Simulation summary

| crystal | symmetry | theory | remark | result | experiment |
|---|---|---|---|---|---|
| Ba$_2$Ru$_3$O$_{10}$ | C2/m | r2SCAN | has imaginary modes; may be too low, without LO-TO splitting | ω$_{max}$ 739 cm⁻¹ | - |
| Sc$_4$Ge$_2$O | I4/mmm | r2SCAN | - | ω$_{max}$ 582 cm⁻¹; average phonon frequency ⟨ω⟩ 210 cm⁻¹; Debye temperature θ$_D$ from the average phonon frequency 403 K; width of the widest forbidden frequency range between phonon bands 113 cm⁻¹; vibrational zero-point energy 39.0 meV atom⁻¹; c$_v$ at 298 K 0.461 J g⁻¹ K⁻¹ | - |
| DyZn$_2$ | Imma | r2SCAN | - | ω$_{max}$ 207 cm⁻¹; average phonon frequency ⟨ω⟩ 122 cm⁻¹; Debye temperature θ$_D$ from the average phonon frequency 233 K; width of the widest forbidden frequency range between phonon bands 0 cm⁻¹; vibrational zero-point energy 22.6 meV atom⁻¹; c$_v$ at 298 K 0.247 J g⁻¹ K⁻¹ | - |
| CsAu$_3$S$_2$ | P-3m1 | r2SCAN+rVV10 | - | ω$_{max}$ 339 cm⁻¹; highest LO phonon frequency at Γ 338 cm⁻¹; average phonon frequency ⟨ω⟩ 138 cm⁻¹; Debye temperature θ$_D$ from the average phonon frequency 265 K; width of the widest forbidden frequency range between phonon bands 192 cm⁻¹; vibrational zero-point energy 25.7 meV atom⁻¹ | - |
| MgCoGe | P4/nmm | r2SCAN | - | ω$_{max}$ 299 cm⁻¹; average phonon frequency ⟨ω⟩ 207 cm⁻¹; Debye temperature θ$_D$ from the average phonon frequency 397 K; width of the widest forbidden frequency range between phonon bands 0 cm⁻¹; vibrational zero-point energy 38.5 meV atom⁻¹; c$_v$ at 298 K 0.439 J g⁻¹ K⁻¹ | - |
| BaYSi$_4$N$_7$ | P6$_3$mc | r2SCAN | - | ω$_{max}$ 1055 cm⁻¹; highest LO phonon frequency at Γ 1055 cm⁻¹; average phonon frequency ⟨ω⟩ 503 cm⁻¹; Debye temperature θ$_D$ from the average phonon frequency 965 K; width of the widest forbidden frequency range between phonon bands 35 cm⁻¹; vibrational zero-point energy 93.6 meV atom⁻¹ | - |
| BaZn$_3$(BO$_3$)$_2$F$_2$ | P-3 | r2SCAN | - | ω$_{max}$ 1355 cm⁻¹; highest LO phonon frequency at Γ 1355 cm⁻¹; average phonon frequency ⟨ω⟩ 427 cm⁻¹; Debye temperature θ$_D$ from the average phonon frequency 818 K; width of the widest forbidden frequency range between phonon bands 298 cm⁻¹; vibrational zero-point energy 79.3 meV atom⁻¹ | - |
| ZnMnSeS | R3m | r2SCAN | - | ω$_{max}$ 325 cm⁻¹; highest LO phonon frequency at Γ 325 cm⁻¹; average phonon frequency ⟨ω⟩ 178 cm⁻¹; Debye temperature θ$_D$ from the average phonon frequency 342 K; width of the widest forbidden frequency range between phonon bands 38 cm⁻¹; vibrational zero-point energy 33.1 meV atom⁻¹ | - |
| CoInF6 | P-1 | r2SCAN+U | - | ω$_{max}$ 632 cm⁻¹; highest LO phonon frequency at Γ 632 cm⁻¹; average phonon frequency ⟨ω⟩ 276 cm⁻¹; Debye temperature θ$_D$ from the average phonon frequency 529 K; width of the widest forbidden frequency range between phonon bands 21 cm⁻¹; vibrational zero-point energy 51.3 meV atom⁻¹ | - |
| Ca$_3$TaN$_3$ | Cmcm | r2SCAN | - | ω$_{max}$ 804 cm⁻¹; average phonon frequency ⟨ω⟩ 295 cm⁻¹; Debye temperature θ$_D$ from the average phonon frequency 566 K; width of the widest forbidden frequency range between phonon bands 140 cm⁻¹; vibrational zero-point energy 54.9 meV atom⁻¹; c$_v$ at 298 K 0.420 J g⁻¹ K⁻¹ | - |
| Ca$_2$WO$_5$ | C2 | r2SCAN | - | ω$_{max}$ 910 cm⁻¹; highest LO phonon frequency at Γ 864 cm⁻¹; average phonon frequency ⟨ω⟩ 358 cm⁻¹; Debye temperature θ$_D$ from the average phonon frequency 687 K; width of the widest forbidden frequency range between phonon bands 57 cm⁻¹; vibrational zero-point energy 66.6 meV atom⁻¹ | - |
| Ta$_3$W(PO$_4$)$_6$ | R3 | r2SCAN+U | - | ω$_{max}$ 1282 cm⁻¹; average phonon frequency ⟨ω⟩ 503 cm⁻¹; Debye temperature θ$_D$ from the average phonon frequency 966 K; width of the widest forbidden frequency range between phonon bands 269 cm⁻¹; vibrational zero-point energy 93.6 meV atom⁻¹; c$_v$ at 298 K 0.420 J g⁻¹ K⁻¹ | - |
| Fe(C$_4$H$_4$N$_8$)(SCN)$_2$·2H$_2$O | P-1 | r2SCAN+rVV10 | - | ω$_{max}$ 3414 cm⁻¹; highest LO phonon frequency at Γ 3414 cm⁻¹; average phonon frequency ⟨ω⟩ 943 cm⁻¹; Debye temperature θ$_D$ from the average phonon frequency 1809 K; width of the widest forbidden frequency range between phonon bands 1071 cm⁻¹; vibrational zero-point energy 175.4 meV atom⁻¹ | - |
| AlSiCN | P3m1 | r2SCAN | - | ω$_{max}$ 981 cm⁻¹; highest LO phonon frequency at Γ 981 cm⁻¹; average phonon frequency ⟨ω⟩ 565 cm⁻¹; Debye temperature θ$_D$ from the average phonon frequency 1084 K; width of the widest forbidden frequency range between phonon bands 41 cm⁻¹; vibrational zero-point energy 105.1 meV atom⁻¹ | - |
| wurtzite-derived Zn$_3$MoN$_4$ | - | r2SCAN | - | ω$_{max}$ 854 cm⁻¹; highest LO phonon frequency at Γ 849 cm⁻¹; average phonon frequency ⟨ω⟩ 368 cm⁻¹; Debye temperature θ$_D$ from the average phonon frequency 705 K; width of the widest forbidden frequency range between phonon bands 143 cm⁻¹; vibrational zero-point energy 68.4 meV atom⁻¹ | - |
| RbHo$_2$Cu$_3$S$_5$ | Cmcm | r2SCAN | - | ω$_{max}$ 350 cm⁻¹; highest LO phonon frequency at Γ 350 cm⁻¹; average phonon frequency ⟨ω⟩ 166 cm⁻¹; Debye temperature θ$_D$ from the average phonon frequency 319 K; width of the widest forbidden frequency range between phonon bands 35 cm⁻¹; vibrational zero-point energy 30.9 meV atom⁻¹ | - |
| Mg$_2$Ta$_2$O$_7$ | P-1 | r2SCAN | - | ω$_{max}$ 949 cm⁻¹; highest LO phonon frequency at Γ 948 cm⁻¹; average phonon frequency ⟨ω⟩ 386 cm⁻¹; Debye temperature θ$_D$ from the average phonon frequency 740 K; width of the widest forbidden frequency range between phonon bands 15 cm⁻¹; vibrational zero-point energy 71.8 meV atom⁻¹ | - |
| iron(II) dihydrogen pyrophosphate (FeH$_2$P$_2$O$_7$) | C2/c | r2SCAN+U | - | ω$_{max}$ 2935 cm⁻¹; highest LO phonon frequency at Γ 2935 cm⁻¹; average phonon frequency ⟨ω⟩ 691 cm⁻¹; Debye temperature θ$_D$ from the average phonon frequency 1325 K; width of the widest forbidden frequency range between phonon bands 1371 cm⁻¹; vibrational zero-point energy 128.5 meV atom⁻¹ | - |
| AgMnF₆ | P1̄ | r2SCAN+U | - | ω$_{max}$ 716 cm⁻¹; highest LO phonon frequency at Γ 716 cm⁻¹; average phonon frequency ⟨ω⟩ 300 cm⁻¹; Debye temperature θ$_D$ from the average phonon frequency 575 K; width of the widest forbidden frequency range between phonon bands 44 cm⁻¹; vibrational zero-point energy 55.7 meV atom⁻¹ | - |
| BiAs$_2$S$_4$ | P1 | r2SCAN+rVV10 | - | ω$_{max}$ 397 cm⁻¹; highest LO phonon frequency at Γ 397 cm⁻¹; average phonon frequency ⟨ω⟩ 179 cm⁻¹; Debye temperature θ$_D$ from the average phonon frequency 343 K; width of the widest forbidden frequency range between phonon bands 13 cm⁻¹; vibrational zero-point energy 33.2 meV atom⁻¹ | - |
| ZnP$_3$ | Pmmn | r2SCAN | - | ω$_{max}$ 468 cm⁻¹ | - |
| β-tantalum oxide nitride | - | r2SCAN | - | ω$_{max}$ 863 cm⁻¹; average phonon frequency ⟨ω⟩ 419 cm⁻¹; Debye temperature θ$_D$ from the average phonon frequency 803 K; width of the widest forbidden frequency range between phonon bands 0 cm⁻¹; vibrational zero-point energy 77.8 meV atom⁻¹; c$_v$ at 298 K 0.250 J g⁻¹ K⁻¹ | - |
| SrCr$_2$P$_2$ | I4/mmm | r2SCAN | - | ω$_{max}$ 358 cm⁻¹; average phonon frequency ⟨ω⟩ 211 cm⁻¹; Debye temperature θ$_D$ from the average phonon frequency 404 K; width of the widest forbidden frequency range between phonon bands 0 cm⁻¹; vibrational zero-point energy 39.2 meV atom⁻¹; c$_v$ at 298 K 0.445 J g⁻¹ K⁻¹ | - |
| KNaSe | Pnma | r2SCAN+rVV10 | - | ω$_{max}$ 218 cm⁻¹; highest LO phonon frequency at Γ 218 cm⁻¹; average phonon frequency ⟨ω⟩ 127 cm⁻¹; Debye temperature θ$_D$ from the average phonon frequency 243 K; width of the widest forbidden frequency range between phonon bands 9 cm⁻¹; vibrational zero-point energy 23.6 meV atom⁻¹ | - |
| AlCrS$_3$ | Cmc2$_1$ | r2SCAN+rVV10 | - | ω$_{max}$ 542 cm⁻¹; highest LO phonon frequency at Γ 542 cm⁻¹; average phonon frequency ⟨ω⟩ 275 cm⁻¹; Debye temperature θ$_D$ from the average phonon frequency 528 K; width of the widest forbidden frequency range between phonon bands 36 cm⁻¹; vibrational zero-point energy 51.2 meV atom⁻¹ | - |
| Sc$_2$CoSi$_2$ | C2/m | r2SCAN | - | ω$_{max}$ 415 cm⁻¹; average phonon frequency ⟨ω⟩ 247 cm⁻¹; Debye temperature θ$_D$ from the average phonon frequency 475 K; width of the widest forbidden frequency range between phonon bands 13 cm⁻¹; vibrational zero-point energy 46.0 meV atom⁻¹; c$_v$ at 298 K 0.535 J g⁻¹ K⁻¹ | - |
| InAlO$_3$ | P6$_3$/mmc | r2SCAN | - | ω$_{max}$ 783 cm⁻¹; average phonon frequency ⟨ω⟩ 407 cm⁻¹; Debye temperature θ$_D$ from the average phonon frequency 781 K; width of the widest forbidden frequency range between phonon bands 0 cm⁻¹; vibrational zero-point energy 75.7 meV atom⁻¹; c$_v$ at 298 K 0.472 J g⁻¹ K⁻¹ | - |
| RhOF | Pmmn | r2SCAN+rVV10 | - | ω$_{max}$ 632 cm⁻¹; highest LO phonon frequency at Γ 627 cm⁻¹; average phonon frequency ⟨ω⟩ 376 cm⁻¹; Debye temperature θ$_D$ from the average phonon frequency 721 K; width of the widest forbidden frequency range between phonon bands 101 cm⁻¹; vibrational zero-point energy 69.9 meV atom⁻¹ | - |
| NaCeSe$_2$ | R-3m | r2SCAN+rVV10 | - | ω$_{max}$ 214 cm⁻¹; highest LO phonon frequency at Γ 214 cm⁻¹; average phonon frequency ⟨ω⟩ 125 cm⁻¹; Debye temperature θ$_D$ from the average phonon frequency 240 K; width of the widest forbidden frequency range between phonon bands 0 cm⁻¹; vibrational zero-point energy 23.2 meV atom⁻¹ | - |
| lutetium orthoaluminate (LuAlO$_3$) | Pnma | r2SCAN | - | ω$_{max}$ 758 cm⁻¹; highest LO phonon frequency at Γ 758 cm⁻¹; average phonon frequency ⟨ω⟩ 402 cm⁻¹; Debye temperature θ$_D$ from the average phonon frequency 771 K; width of the widest forbidden frequency range between phonon bands 34 cm⁻¹; vibrational zero-point energy 74.8 meV atom⁻¹ | - |
| AlN | F-43m | r2SCAN | - | ω$_{max}$ 911 cm⁻¹; highest LO phonon frequency at Γ 911 cm⁻¹; average phonon frequency ⟨ω⟩ 532 cm⁻¹; Debye temperature θ$_D$ from the average phonon frequency 1021 K; width of the widest forbidden frequency range between phonon bands 53 cm⁻¹; vibrational zero-point energy 99.0 meV atom⁻¹ | zone-centre LO phonon = 902 cm⁻¹ (zincblende); AlN (hexagonal, P63mc): Debye temperature = 950 K (from elastic constants, from polycrystalline elastic constants) |
| rhombohedral Lu$_6$UO$_{12}$ | - | r2SCAN | - | ω$_{max}$ 735 cm⁻¹; average phonon frequency ⟨ω⟩ 314 cm⁻¹; Debye temperature θ$_D$ from the average phonon frequency 603 K; width of the widest forbidden frequency range between phonon bands 58 cm⁻¹; vibrational zero-point energy 58.4 meV atom⁻¹; c$_v$ at 298 K 0.257 J g⁻¹ K⁻¹ | - |